Simulation summary

TASK run on an N vacancy with added H near the interface of pseudomorphic Al0.25Ga0.75N on GaN(0001), 1.6 Å into the GaN from interface 1, the Ga face, (0001), of GaN against Al0.25Ga0.75N (remark: one site in one model; a metastable level in HSE06; its depth differs with its charge; the same calculation in HSE06 missed its lab check) finished: E(+1/0) − EV, with EV of GaN = 1.60 eV
HISS run on an O vacancy with added NH near the interface of amorphous Al2O3 on amorphous InGaZn4O7, 0.2 Å into the amorphous Al2O3 from interface 1 (remark: one site in one model; the passivant doesn't stay bonded at the defect; the same calculation in HSE06 missed its lab check) finished: E(+2/0) − EV, with EV of amorphous InGaZn₄O₇ = 1.33 eV
r2SCAN+rVV10 run on bare ruthenium(0001), MoO2Cl2 adsorbed on a full inhibitor layer of ethanol (bound by EtOH → C2H5O* + ½ H2; 5.7 per nm²), less one molecule per cell,, surface cell area 1.57 nm² (remark: it binds more strongly between the inhibitors; the adsorbed precursor is ionized, so this holds only at about one per cell) finished: d_min(O_molecule–H_inhibitor) = 2.37 angstrom, vertical position of the precursor's Mo atom relative to the topmost non-hydrogen atom of the unperturbed layer, positive above = 2.2 angstrom, Bader charge of the adsorbate = -0.43 e
r2SCAN+rVV10 run on AlN(10-10) with Al-NH₂ and N-H surface groups, one on each top Al and N atom, reaction N-H* + N-Hf(NH2)3* → (N)2Hf(NH2)2* + NH3 (condensation; following N-H* + HfCl4 → N-HfCl3* + HCl and then N-HfCl3* + NH3 → N-HfCl2(NH2)* + HCl and then N-HfCl2(NH2)* + NH3 → N-HfCl(NH2)2* + HCl and then N-HfCl(NH2)2* + NH3 → N-Hf(NH2)3* + HCl; the grafted Hf is bonded to one NH and one NH2 of the surface), 0.93 nm² supercell finished: ZPE correction to the barrier = -0.09 eV, ΔE_ZPE of the reaction, with the products at infinite separation = -0.08 eV
transition-state theory on HSE06-D3(BJ)//r2SCAN+rVV10 run on Ge(100)(2×1)-Cl, one Cl atop each dimer atom, etch step (*Ge)2GeCl2 + HCl(g) → (*Ge)GeCl3 + *GeH (HCl breaking the Ge-Ge back bond; once the site has reacted with 1 Cl2), 1.28 nm² supercell (remark: r2SCAN+rVV10 missed its lab check on barriers; a lower path may exist; includes the strain of a crowded layer) finished: log10 of the reaction rate per free site (s⁻¹) from the gas at 1 Torr and 25 °C = -13.7, log10 of the reaction rate per free site (s⁻¹) from the gas at 1 Torr and 250 °C = -6.4, log10 of the reaction rate per free site (s⁻¹) from the gas at 1 Torr and 600 °C = -2.3, log10 of the first-order rate constant in s⁻¹ for reaction of the adsorbed reactant at 25 °C = -7.3, log10 of the first-order rate constant in s⁻¹ for reaction of the adsorbed reactant at 250 °C = 0.9
PBEsol (partly with r2SCAN force constants) + T-matrix run on zinc-blende GeSi [F-43m], W on Ge's site, ordered model, neutral, 2 unpaired electrons (remark: not checked against measurements; leaves out scattering by the defect's spin or reorientation; from a small supercell, whose images affect the defect strongly; the real, disordered material conducts heat much less well) finished: resonance frequency for phonon scattering = 1.9 THz
DD-r2SCAN run on wurtzite GaN [P63mc], interstitial H next to interstitial H, in its lowest form at each charge (remark: the pair may not be bound; not checked against measurements) finished: relaxation volume at charge +2, Fermi level at the top of the valence band = 11.9 Å³, relaxation volume in charge state +2 with the Fermi level at the conduction band minimum = 24.0 Å³, gradient of formation energy against tensile biaxial strain, (001) plane, charge +2, p-type limit (EF at VBM) = -254 meV/%, dE_f/dε for uniaxial stress ∥ [100] (ε > 0 in tension, q = +2, EF = E_VBM, min. over orientations) = -102 meV/%, strain coefficient of the formation energy (tension positive) for uniaxial loading along [100] with free lateral relaxation, most positive over orientations, charge +2, Fermi level at EV = -77 meV/%
harmonic transition-state theory on r2SCAN+rVV10//rev-vdW-DF2 run on the reaction dmbd* → CH3C(CH)C(CH2)CH3* + H* on Ru/Si-terminated CsCl-type RuSi(110), dmbd: 2,3-dimethylbutadiene (remark: the same calculation in rev-vdW-DF2 missed its lab check on barriers) finished: log₁₀ of the forward rate constant kf (s⁻¹) at 200 °C = 1.0, log₁₀ of the forward rate constant kf (s⁻¹) at 300 °C = 3.0, log₁₀ of the forward rate constant kf (s⁻¹) at 400 °C = 4.5, log10 of the reverse reaction rate per site in s⁻¹ at unit coverages and 300 °C = 5.4, reactive sticking coefficient at 300 °C (log10) = -1.9
B3LYP-D4/C-PCM run on the second transition state in the aqueous cleavage of the Si-Si bond of SiH(GeH3)2-SiH3 (a cluster model of SiGe) by water, 3 further explicit waters, in pure water, direct path with no adduct; at this point: 3 H transfers finished: Si–Si distance to the leaving group = 4.153 angstrom, unsigned wavenumber of the imaginary mode = 480 cm-1
scalar-relativistic PBE0 run on Br–Sb pair (neutral atoms, isolated), lowest state found, referenced to the free atoms (remark: not checked against measurements) finished: pair potential V(r) at r = 1.3 Å = 61.94 eV, pair potential V(r) at r = 1.4 Å = 41.24 eV, pair potential V(r) at r = 1.5 Å = 26.90 eV, pair potential V(r) at r = 1.6 Å = 16.95 eV, pair potential V(r) at r = 1.8 Å = 5.374 eV, pair potential V(r) at r = 2 Å = 0.100 eV
r2SCAN+rVV10 run on OH adsorbed on hydroxylated wurtzite ZnO(10-10), with 3.0 terminal OH, 3.0 bridging OH and 3.0 H2O per nm², coverage 0.75 × 10¹⁴ cm⁻², molecular state (remark: the gap nearly closes, so it's sensitive to the cell and method; at best metastable, as a reacted form is lower in r2SCAN+rVV10) finished: Q_Bader(adsorbate), net = -0.54 e, adsorption-induced vacuum level shift = 0.07 eV, adsorbate magnetic moment, Hirshfeld spin analysis, magnitude = 0.22 Bohr magnetons
r2SCAN run on Pca2_1 ZrO₂ with 12.5 cat.% La clustered on adjacent cation sites and compensating V_O on 3.12% of O sites, stress-free Zr₂₈La₄O₆₂ cell, monodomain, 1 = long axis, 3 = polarization direction with fluorite as the nonpolar reference (remark: not checked against measurements; the polar phase is strongly distorted) finished: C11 = 266 GPa, C22 = 349 GPa, C33 = 352 GPa, C23 = 138 GPa, C13 = 87 GPa, C12 = 130 GPa
r2SCAN run on sinoite (disilicon dinitride oxide), Alᵢ defect, in the energetically most favorable arrangement on its migration route (remark: not checked against measurements) finished: lowest principal elastic dipole moment at charge +1 and EF = Ev (positive sign: defect expands the lattice) = 4.1 eV, elastic dipole tensor, middle principal component, q = +1, EF at VBM, positive if the defect expands the lattice = 10.0 eV, highest principal component of the elastic dipole tensor, P_max (charge state +1, Fermi level at the valence band maximum, positive for expansion of the host) = 10.3 eV
r2SCAN ΔSCF on r2SCAN+rVV10 geometries run on pristine RuAl(110), O atom (bonded to N, and to Ru of the surface) of intact adsorbed N2O, coverage 1.00 × 10¹⁴ cm⁻² (remark: not checked against measurements; at best metastable, as a reacted form is lower) finished: O 1s binding energy shift relative to O bonded to N in gas-phase N₂O (work function of the adsorbate-free surface added) = -6.84 eV, initial-state contribution to the O 1s core-level shift relative to O bonded to N in gas-phase N₂O, with the work function of the adsorbate-free surface added = -1.58 eV, final-state contribution to the O 1s core-level shift relative to O bonded to N in gas-phase N₂O, with the work function of the adsorbate-free surface added = -5.26 eV
RPBE//rev-vdW-DF2 run on Cl-transfer step from adsorbed SiH₂Cl₂ to the Cu(111) surface, SiH₂Cl₂* → SiH₂Cl* + Cl* (remark: not checked against measurements) finished: surface reaction energy ΔE, each adsorbate in its own cell = -0.27 eV
rev-vdW-DF2 on r2SCAN+rVV10 geometries run on a-Si₃N₄, reaction Si-N + NH3 → Si-NH2 + H-N of one molecule with one Si-N bond, at the bond with the most stable TS found (remark: barely checked against measurements; a learned potential made the glass; probably about 0.2 eV too low, to judge by coupled cluster on molecules; the attacked bond doesn't fully break) finished: activation energy relative to the molecule's lowest-energy state next to the bond = 1.30 eV
HSE06 on r2SCAN geometries run on InGaZnO₄ in a low-density amorphous state at 4.75 g/cm³, O atom (bonded to 2 Ga and 1 Zn; 2.56 Å from the defect) at an O vacancy (charge +2; the missing O was bonded to 1 In, 1 Ga and 1 Zn; nearest metals In at 2.3 Å, Zn at 2.4 Å, Ga at 2.7 Å, Zn at 2.9 Å and Zn at 3.5 Å) (remark: such values missed their lab check; a learned potential made the glass; includes a lasting rearrangement of the glass) finished: ¹⁷O QCC (C_Q) = 6.05 MHz
r2SCAN+rVV10 run on Sc-doped wurtzite GaN with Sc on 33.3% of cation sites, (0001) film, +3% biaxial strain, one Ga₃₂Sc₁₆N₄₈ SQS finished: mean Z*⊥(Ga), perpendicular to c = 2.76 e, average Born effective charge of Ga along the c axis = 2.85 e, mean Z*⊥(Sc), perpendicular to c = 3.01 e, average Born effective charge of Sc along the c axis = 3.46 e, mean Z*⊥(N), perpendicular to c = -2.84 e, average Born effective charge of N along the c axis = -3.06 e
PBEsol (partly with r2SCAN force constants) + T-matrix and Boltzmann transport run on rocksalt magnesium monoxide, C_O defect, q = +4, C relaxed off-site to a vacancy–interstitial-like geometry, no electron–phonon scattering, defect density 1e20 cm⁻³ (remark: the same calculation in r2SCAN missed its lab check on dopants that give free carriers) finished: ⟨τph-def⁻¹⟩ at 2 THz (mass difference only) = 0.0024 ns⁻¹, ⟨τph-def⁻¹⟩ at 3 THz (mass difference only) = 0.011 ns⁻¹, ⟨τph-def⁻¹⟩ at 4 THz (mass difference only) = 0.034 ns⁻¹, ⟨τph-def⁻¹⟩ at 6 THz (mass difference only) = 0.14 ns⁻¹, ⟨τph-def⁻¹⟩ at 8 THz (mass difference only) = 0.20 ns⁻¹, ⟨τph-def⁻¹⟩ at 12 THz (mass difference only) = 9.5 ns⁻¹
LC-ωPBE-D3(BJ)/SMD//B3LYP-D4 with no outer waters run on the aqueous half-reaction [VOF4(OH)]²⁻ + H⁺ + e⁻ ⇌ [VOF4]²⁻ + H2O (remark: the same calculation in ωB97M-V/SMD missed its lab check; the method's mean absolute error on like measurements is 0.44 V) finished: standard electrode potential relative to the standard hydrogen electrode (SHE) = 1.61 V
rev-vdW-DF2 run on reaction Ti(CH3CH(CH3)O)(NH)* → Ti(CH3CH(CH3)O)N* + H* on N/Ti-terminated TiN(100) (remark: this method missed its lab check; the barrier may be too low, as DFT didn't follow the whole path; the top lies below the separated reactants or products) finished: activation energy (Ea) relative to the adsorbed reactant state = 0.97 eV
rev-vdW-DF2 run on CH₃C(CH₂)N/Mo(321) adsorption system finished: adsorbate net charge from Bader charge analysis = -1.29 e, change in work function due to adsorption of one adsorbate per 1.11 nm² = -0.38 eV, highest-frequency harmonic mode of the adsorbate = 2996 cm-1
r2SCAN+rVV10 run on isolated slab with 5 metal-atom layers built from bulk P42/nmc HfO₂ in the (101) orientation, indices referred to a 3.6 × 3.6 × 5.2 Å cell, 4 O adsorbed as peroxide per 45 Å² surface cell on each side (remark: not checked against measurements; the film left that phase as it relaxed, and what it became depends on the search) finished: surface excess energy per unit area relative to the parent crystal and gaseous O₂ at 0 K, averaged over both sides = 2.136 J/m^2, formation energy relative to monoclinic P21/c bulk and gas-phase O₂ at 0 K = 723.7 meV per cation, energy change on O₂ uptake by the bare film to form peroxide, per oxygen atom added (negative if favored) = 0.404 eV, vacuum-level difference ΔE_vac between the two sides (absolute value) = 0.13 eV
transition-state theory on PBEsol with r2SCAN+rVV10's prefactor run on single Cu adatom on a MoS₂ monolayer (remark: the same calculation in r2SCAN+rVV10 missed its lab check on barriers) finished: jump rate per path along the easiest diffusion direction at 25 °C = 9.1e+06 s⁻¹, jump rate per path along the easiest diffusion direction at 100 °C = 1.3e+08 s⁻¹, jump rate per path along the easiest diffusion direction at 250 °C = 2.5e+09 s⁻¹, jump rate per path along the easiest diffusion direction at 400 °C = 1.3e+10 s⁻¹
rev-vdW-DF2 run on CH₂C(O)CHC(CH₂)O adsorbed on the NiSi (010) facet terminated by nickel and silicon (b axis shortest, c axis longest) finished: shortest C–Ni bond length between adsorbate and surface = 2.16 angstrom, shortest O–Si bond length between adsorbate and surface = 1.70 angstrom, shortest C–Si bond length between adsorbate and surface = 1.96 angstrom, d_max(C-C) within the adsorbate = 1.48 angstrom, longest C–O bond in the adsorbed species = 1.38 angstrom
unimolecular rate theory on r2SCAN-D4//PBE0-D3(BJ) run on gaseous AlFI2, 10 Pa partial pressure, N₂ buffer gas at 100 Pa (remark: the same calculation in ωB97M-V missed its lab check on main-group rates) finished: log₁₀ k_uni,tot (s⁻¹), upper bound for one-step decomposition at T = 100 °C = -30.7, log₁₀ k_uni,tot (s⁻¹), upper bound for one-step decomposition at T = 200 °C = -21.6, log₁₀ k_uni,tot (s⁻¹), upper bound for one-step decomposition at T = 300 °C = -15.8, log₁₀ k_uni,tot (s⁻¹), upper bound for one-step decomposition at T = 400 °C = -11.8
transition-state theory on HSE06-D3(BJ)//r2SCAN+rVV10 run on amorphous SiO₂ with 4.1 OH/nm², MoCl5 adsorbed on a full inhibitor layer of trimethoxy(propyl)silane (bound by Si(nPr)(OMe)3 + H* → SiC5H13O2* + CH4O; 2.8 per nm²), less one molecule per cell,, surface cell area 1.45 nm² (remark: not checked against measurements; one patch of a glass that a learned potential made; the slab has a lower form; with estimated vibrations) finished: Arrhenius parameter Ea of molecular desorption at 400 °C = 1.17 eV, log10 of the rate coefficient for molecular desorption in s⁻¹ at 250 °C = 6.7, log10 of the rate coefficient for molecular desorption in s⁻¹ at 400 °C = 9.2, log10 of the rate coefficient for molecular desorption in s⁻¹ at 550 °C = 10.8
LAK on r2SCAN geometries run on In-Zn-O in the amorphous phase (In:Zn at. ratio 1:3), O atom (bonded to 2 In and 2 Zn; 3.41 Å from the defect) at an O vacancy holding two H (charge +2; as one H on metal and a hydroxyl; the missing O was bonded to 2 In and 2 Zn; nearest metals Zn at 1.8 Å, Zn at 2.3 Å, In at 2.5 Å, In at 2.6 Å and Zn at 2.8 Å) (remark: such values missed their lab check; a learned potential made the glass) finished: ¹⁷O QCC (C_Q) = 1.90 MHz
PBEsol run on 3C-carborundum [F-43m], As_C defect, q = +1 finished: As–Si interatomic distance (4 closest Si neighbours) = 2.19 angstrom, As–Si bond-stretching force constant (4 nearest Si neighbours) = 15.2 eV/Å²
PBE0-D3(BJ)//ωB97X-D3(BJ) run on gas-phase WF₄Cl fragmenting into WF₃Cl and atomic fluorine (remark: not checked against measurements; a ground state's spin is unsure) finished: ΔE_diss(0 K) = 4.88 eV
HSE06 run on AgPb₃Zr₅ [P6₃/mcm], r2SCAN-optimized geometry finished: ⟨vF⟩ = 3.30 ×10⁵ m/s
RPBE run on interstitial N at the coincidence interface of Pnma NiSi(010) with Ta-terminated WC-type TaN(0001), solute coverage 1 atom per 1.42 nm², 5:19 coincidence cell, 7.4° rotation, TaN strained 3.5% and -3% (remark: the same calculation in r2SCAN missed its lab check; an idealized interface, with no sites tried inside the TaN; the conductor would break within itself first) finished: Rice-Wang change in work of separation per solute atom, solute on the TaN fracture surface (negative if embrittling) = -2.01 eV